Formula & Space group & Case & Theory & Remark & Result \\
\hline
Cu2NF & P-4m2, no. 115 & at p = 5 GPa & DFT (r2SCAN) & - & density of states within about 0.2 eV of the Fermi level 0.305 states/eV per atom; mean Fermi velocity 3.680 10⁵ m/s \\
Fe4Co & Fmmm, no. 69 & ε_[010] = -2%, uniaxial & DFT-PBE & - & density of states within about 0.2 eV of the Fermi level 0.825 states/eV per atom; spin polarisation near the Fermi level 1.21 %; largest spin moment on one atom 2.471 μB; energy relative to the unstrained cell 3.376 meV/atom; uniaxial stress, positive in tension -4.632 GPa \\
HfRuPtSi2 & I-4m2, no. 119 & - & rSCAN & - & density of states within about 0.2 eV of the Fermi level 0.331 states/eV per atom \\
CoPt2Ni & Cmmm, no. 65 & - & DFT-PBEsol & - & density of states within about 0.2 eV of the Fermi level 1.309 states/eV per atom; mean Fermi velocity 2.920 10⁵ m/s; spin polarisation near the Fermi level -63.56 %; largest spin moment on one atom 1.933 μB \\
LaNiSnH2 & P63/mmc & -1.5% uniaxial strain along [0001] & DFT-PBE & - & density of states within about 0.2 eV of the Fermi level 0.369 states/eV per atom; energy relative to the unstrained cell 0.852 meV/atom; uniaxial stress, positive in tension -1.409 GPa \\
CoNiCu2 & Imm2, no. 44 & +3% strain along the [001] axis, no transverse cell relaxation & DFT-PBE & - & density of states within about 0.2 eV of the Fermi level 1.008 states/eV per atom; mean Fermi velocity 2.589 10⁵ m/s; spin polarisation near the Fermi level -64.58 %; largest spin moment on one atom 1.623 μB \\
TaMoSTe3 & P3m1, no. 156 & - & rev-vdW-DF2 & - & density of states within about 0.2 eV of the Fermi level 0.616 states/eV per atom \\
Sn2TiTaO6 & Pmm2, no. 25 & biaxially strained by +2% in the (001) plane & optB88-vdW & - & density of states within about 0.2 eV of the Fermi level 0.389 states/eV per atom; energy relative to the unstrained cell 9.099 meV/atom; mean in-plane stress, positive in tension 5.403 GPa \\
Heusler MnRh2Sn & Fm-3m, no. 225 & - & rSCAN & - & density of states within about 0.2 eV of the Fermi level 0.317 states/eV per atom; mean Fermi velocity 5.922 10⁵ m/s; spin polarisation near the Fermi level 50.98 %; largest spin moment on one atom 3.910 μB \\
ordered Ta0.5Nb0.5N & P-6m2, no. 187 & biaxially strained by -1.2% in the (0001) plane & DFT (LDA) & - & density of states within about 0.2 eV of the Fermi level 0.075 states/eV per atom \\
WAs & I41md & - & DFT (r2SCAN) & - & density of states within about 0.2 eV of the Fermi level 0.599 states/eV per atom; mean Fermi velocity 4.210 10⁵ m/s \\
FeCo2Ni & P2/m, no. 10 & cell parameters taken from FeCo2Pd & DFT-PBEsol & - & density of states within about 0.2 eV of the Fermi level 0.981 states/eV per atom; mean Fermi velocity 2.805 10⁵ m/s; spin polarisation near the Fermi level -65.21 %; largest spin moment on one atom 2.693 μB \\
CoPdF4 & Cmmm, no. 65 & biaxially strained by +1.5% in the (001) plane & DFT-PBE & doubtful & density of states within about 0.2 eV of the Fermi level 0.521 states/eV per atom; spin polarisation near the Fermi level -21.16 %; energy relative to the unstrained cell -22.58 meV/atom \\
CoPt3Ge2Si2 & Pm, no. 6 & - & DFT-PBE & - & density of states within about 0.2 eV of the Fermi level 0.316 states/eV per atom \\
ScC2 & P6/mmm & - & DFT-PBE & - & density of states within about 0.2 eV of the Fermi level 0.346 states/eV per atom; mean Fermi velocity 6.380 10⁵ m/s \\
TiNiGe2 & Pmn21 & -2.25% uniaxial strain along [100], other dimensions held & DFT-PBEsol & - & density of states within about 0.2 eV of the Fermi level 0.401 states/eV per atom; energy relative to the unstrained cell 6.741 meV/atom; uniaxial stress, positive in tension -6.168 GPa \\